Computed values

formula	case	theory	remark	adsorbate-modified work function [eV]
adsorbate-free cubic-phase TaN(100) with structural distortion	adsorbed atomic N, areal coverage of 0.65 per square nanometer	r2SCAN on r2SCAN+rVV10 geometries	the thin slab distorts; the surface is metastable, as it has a lower form; a bond of the surface opens	4.07